Simulation summary

1. bulk SiGe (F-43m) in which 1.56% of the silicon sites are occupied by vanadium (impurity density 3.7×10²⁰ cm⁻³), chemically ordered alloy, periodic neutral impurities, r2SCAN lattice of the undoped host, spin-orbit coupling neglected: TASK on r²SCAN geometries (remark: the same calculation in HSE06 missed its lab check) calculated change in the band gap (undoped host with as many holes in jellium) 0.009 eV, optical effective mass (undoped host with as many holes in jellium) 0.273 m_e, unscreened plasma energy (undoped host with as many holes in jellium) 1.36 eV
2. HfS2 (P-3m1) with Br on 1.04% of the S sites (3.1×10²⁰ cm⁻³), bulk layered crystal, periodic array of neutral dopants, at the undoped r2SCAN+rVV10 lattice, no spin-orbit coupling: LAK on r²SCAN+rVV10 geometries (remark: the same calculation in HSE06 missed its lab check) calculated change in the band gap (undoped host with as many electrons in jellium) 0.006 eV, optical effective mass (undoped host with as many electrons in jellium) 0.700 m_e, unscreened plasma energy (undoped host with as many electrons in jellium) 0.782 eV